DFT results

crystal; space group; case; method; remark; conduction-band effective mass [m_0]; experimental value
HfZrSnSe6; P3m1; -; GLLB-SC; -; 0.45; -
Sr2LaRuO6; R-3; (11-20) in-plane biaxial strain of +3%, no out-of-plane cell relaxation; vdW-DF; doubtful; 0.84; -
YTlOSe; Pmm2; +1.6% isotropic strain within the (010) plane; GGA-PBE; -; 0.47; -
Sr6N2BiAs; Fm-3m; -; GGA-PBE; -; 0.12; -
YTaO4; C2/m; -; GGA-PBEsol; -; 1.07; -
Cd2Zn2Se2TeS; P3; -; PBE+D3(BJ); -; 0.09; -
In3GaSe3S; P3m1; -; PBEsol+D3; -; 0.08; -
Bi4Se3Te3; Pm; +0.5% isotropic strain within the (001) plane; PBE+D3(BJ); doubtful: the k-points may have missed a band edge, or a crossing of bands; 0.15; -
YOCl; Cmme; on the lattice of NdOCl; GGA-PBEsol; doubtful; 0.96; -
ZnY2Se4; I-42m; -; GLLB-SC; -; 0.86; -
CaMnO2; I4_1/amd; -; r²SCAN; -; 0.95; -
CaCdAsBr; Pmm2; at 1 GPa; r²SCAN; -; 0.24; -
ilmenite-type MgGeO3; R-3; -; GGA-PBE; -; 0.33; -
cubic BaTiO3; Pm-3m; -; PW91; -; 0.58; BaTiO3 (P4mm): electron mass = 6.5 m_e (n-type)
ScAlP2; P3m1; -; GGA-PBE; -; 0.79; -
NaTa3O8; Pmmn; +2.4% strain applied along the [010] axis; GGA-PBE; -; 1.06; -